1. VMnIrNi intermetallic in Pmmm: r2SCAN-L (remark: doubtful: it includes the strain energy of another functional's geometry) formation energy from the elements -0.4 eV atom⁻¹